Computed values

Calculations on Au4In7Sb (space group Amm2) (+3% uniaxial strain along [010]) with PBEsol yield a longest Sb bond length in the first coordination shell of 2.890 angstrom and an average transverse strain of -1.043 %. With PBE+D2, we obtain for MnSi (space group F-43m) (remark: doubtful: it includes the strain energy of another functional's geometry) a total-energy difference E − E_P213 of 1292 meV/atom. Calculations on MgCdS2 (space group R3m) (+1% biaxial strain in the (0001) plane) with PBE yield a direction-averaged hole mass m$_{h}$ (harmonic mean) of 0.475 m_0, an E$_{strained}$ − E$_{unstrained}$ of 1.414 meV/atom and a ⟨σ$_{∥}$⟩ (tension positive) of 0.978 GPa. With PBEsol, we obtain for Mn$_{3}$Ni$_{2}$Si (space group No. 227) a cell volume per atom of 12.1 Å^3/atom. Calculations on zinc-blende SnC with GW (G₀W₀@PBE) yield a calculated minimum direct energy gap of 1.313 eV. With optB88-vdW, we obtain for GeSi$_{3}$C$_{3}$Sn (space group No. 160) (uniaxial [1$\bar{1}$00] strain of -0.5%) a calculated energy band gap of 0.00 eV. With PBEsol, we obtain for SnPbZrTiO$_{6}$ (space group No. 44) a calculated minimum direct energy gap of 2.129 eV. With PBEsol, we obtain for Ge$_{3}$Si$_{3}$C (space group No. 8) a ΔH$_{f}$ of 0.22 eV atom⁻¹. With HSE06, we obtain for a sheet of InBCO a calculated minimum direct energy gap of 2.018 eV. Calculations on TiCr$_{3}$N$_{2}$ (space group No. 44) with r2SCAN yield a mass density of 6.462 g/cc, a mean nearest-neighbor separation of 1.976 angstrom, a unit cell dimension a of 3.961 angstrom, a b-axis lattice constant of 3.999 angstrom, a length of lattice vector c of 7.522 angstrom and an average distance from the Cr site to its 3 nearest neighbors of 1.994 angstrom. Calculations on Nb$_{2}$VN$_{3}$ (space group No. 187) (+2.4% equibiaxial strain in (0001)) with PBEsol yield a cell volume per atom of 10.3 Å^3/atom. Calculations on Al$_{2}$PSb (space group No. 160) (at 2 gigapascals) with HSE06@PBE yield a calculated minimum direct energy gap of 1.149 eV.